First-principles data

coherently strained In0.5Ga0.5P on GaAs(001), mean line of the regular As atoms inside the GaAs in a stack; PBEsol on HSE06 geometries (remark: one small model of the interface; the alloy is an ordered stand-in); 1σ site-to-site variation in initial-state ΔBE(As 3d) 0.00 eV